When Mg2Ir3Zn3(0 1 0) (Amm2) (d_slab = 11.8 Å) is calculated with hybrid DFT (HSE06) (remark: doubtful), the E_vac − E_F is 4.50 eV. When CaGa3Al(1 0 0) (I4mm) (d_slab = 6.5 Å) is calculated with LDA+SOC, the E_vac − E_F is 4.22 eV. We ran DFT-PBEsol on the (11-20) surface of MnFe4Co (P3m1) (3.6 Å film) (remark: doubtful: a missing or small moment may come from starting with too little spin, or none) and found that its E_vac − E_F is 4.60 eV. When Hf4Rh3Zn(1 0 0) (I4/mmm) (d_slab = 4.6 Å) is calculated with r2SCAN+SOC, the E_vac − E_F is 4.01 eV. When Sr2Pd4As3(1 0 0) (I-4m2) (d_slab = 4.3 Å) is calculated with hybrid DFT (HSE06), the E_vac − E_F is 3.75 eV. When Pd4Ge(1 0 0) (Cmmm) (d_slab = 4.0 Å) is calculated with DFT (r2SCAN), the E_vac − E_F is 4.83 eV. We ran hybrid DFT (HSE06) on the (10-10) surface of Ca2RhAl3 (P63/mmc) (14.4 Å film) and found that its E_vac − E_F is 2.93 eV. When the (110) surface of Ru3PtGeSi3 (P4mm) (8.5 Å film) is calculated with r2SCAN+SOC, the E_vac − E_F is 4.84 eV. When Pt5Cu4(1 0 0) (I4/mmm) (d_slab = 8.1 Å) is calculated with r2SCAN+SOC, the E_vac − E_F is 4.90 eV. When the (001) surface of Zr2In (C2/m) (13.8 Å film) is calculated with DFT (r2SCAN), the E_vac − E_F is 3.61 eV. When a film, in (100) orientation, of CdCoOS (thickness: approx. 11 Å, indexing: ordered cell, substitution: Zn for outermost Cd) is calculated with DFT-PBEsol (remark: doubtful: the cells may differ in a second way, such as a distortion that only some of them made, so their differences needn't come from the stated change), the E_vac − E_F is 5.18 eV. We ran r2SCAN+rVV10 on V3C(0 1 0) (Pnma) (d_slab = 16.4 Å) and found that its E_vac − E_F is 4.08 eV. We ran HSE12s on a (001) film of La3Ag2Al4 (about 8 Å thick (on the ordered crystal's own axes)) and found that its E_vac − E_F is 3.41 eV. We ran DFT (r2SCAN) on MoCo8(0 0 1) (I4/mmm) (d_slab = 7.0 Å) (remark: doubtful) and found that its E_vac − E_F is 4.34 eV. When a neutral Te vacancy (site 1 of 3) in a sheet of Mo2SeTe3 (36-atom cell) is calculated with DFT (r2SCAN) (remark: doubtful), the E_vac − E_F is 4.63 eV. When MgHfSb(0 0 1) (P4/nmm) (d_slab = 14.7 Å) is calculated with DFT (LDA), the E_vac − E_F is 3.75 eV. We ran DFT-PBEsol on Au5Ag2Cu(1 0 0) (I4/mmm) (d_slab = 10.0 Å) and found that its E_vac − E_F is 4.89 eV. We ran DFT (LDA) on the (100) surface of Au4InSi (P-1) (13.4 Å film) (remark: doubtful: the cells may differ in a second way, such as a distortion that only some of them made, so their differences needn't come from the stated change) and found that its E_vac − E_F is 4.65 eV. We ran DFT-PBEsol on FeBi2(1 0 1) (I4/mcm) (d_slab = 10.9 Å) and found that its E_vac − E_F is 4.02 eV. When a (10-10) film of Ta2W9Mo (about 8 Å thick ({211} on the underlying cubic axes), with Re for the outermost W) is calculated with HSE12s, the E_vac − E_F is 4.46 eV. When a film, in (001) orientation, of ZrIr2Si (thickness: approx. 10 Å, indexing: ordered cell, substitution: Ni for outermost Ir) is calculated with MS-PBEl, the E_vac − E_F is 3.98 eV. We ran HSE12s on a (10-10) film of Ca2Pd4InSn (about 8 Å thick, with Mg for the outermost Ca) and found that its E_vac − E_F is 3.81 eV. We ran r2SCAN+SOC on Nb3Si2(1 0 0) (P4/mbm) (d_slab = 13.4 Å) and found that its E_vac − E_F is 4.26 eV. When CaAu4Cd2(1 0 0) (I4/mmm) (d_slab = 3.5 Å) is calculated with DFT-PBEsol, the E_vac − E_F is 4.93 eV.